Simulation summary

1. (10-10)-oriented GaN surface, 8.4 Å film: HSE06@PBE theoretical direct gap Eg,dir 2.694 eV [experiment: bulk GaN (wurtzite, P63mc): band gap = 3.4 eV (at Γ)]
2. B1 ScN, Ga_Sc center, 1 in 16: DFT-PBE energy of substitution 4.4 eV
3. (110)-oriented cubic double perovskite Ba2YNbO6 surface, 5.9 Å film: SevenNet-0+D3(BJ) (machine-learned potential) surface energy σ 1.4 J/m^2
4. TiNbRu4Al2 (space group R-3m), neutral Va_Ru center (next to 4 Al, 3 Nb and 1 Ti), 32-atom cell, from the pure elements: DFT-PBE defect formation energy 2.4 eV